Q: What does DFT-r2SCAN give for LiNbO3-type zinc metastannate (R3c) (+4.5% uniaxial strain along [1-100])?
A: The strain energy per atom is 15.89 meV atom⁻¹ and the axial stress under uniaxial loading (tensile positive) is 9.911 GPa.

Q: What does PET-OMat-S (machine-learned potential) give for delafossite silver gallium oxide (R-3m) (+6.75% shear strain between [1-100] and [11-20])?
A: The strain energy per atom is 12.26 meV atom⁻¹ and the τ_shear is 4.636 GPa.

Task: estimate the PET-OMAD-S+D3(BJ) (machine-learned potential) result for HfSnS4 (P-3m1) (+1.5% biaxial strain in the (0001) plane).
Answer: strain energy per atom 4.514 meV atom⁻¹ and mean biaxial stress (tension positive) 2.301 GPa

Q: What does DFT-r2SCAN give for MgZn5O6 (P-3m1) (+0.5% uniaxial strain along [0001])?
A: The strain energy per atom is 0.198 meV atom⁻¹ and the axial stress under uniaxial loading (tensile positive) is 1.319 GPa.

Task: estimate the SOGGA11 result for AlInN2 (P-4m2) (+2% uniaxial strain along [100]).
Answer: strain energy per atom 3.107 meV atom⁻¹ and axial stress under uniaxial loading (tensile positive) 3.821 GPa

Task: estimate the DFT-PBEsol result for MgAl2Se4 (I-42m) (+3% biaxial strain in the (001) plane).
Answer: strain energy per atom 10.16 meV atom⁻¹ and mean biaxial stress (tension positive) 2.106 GPa

Task: estimate the DFT-r2SCAN result for tantala (Cmmm) (+2% biaxial strain in the (001) plane).
Answer: strain energy per atom 19.59 meV atom⁻¹ and mean biaxial stress (tension positive) 10.83 GPa

Q: What does GFN1-xTB (tight binding) give for wurtzite gallium phosphide (+0.8% uniaxial strain along [11-20])?
A: The strain energy per atom is 0.464 meV atom⁻¹ and the axial stress under uniaxial loading (tensile positive) is 0.826 GPa.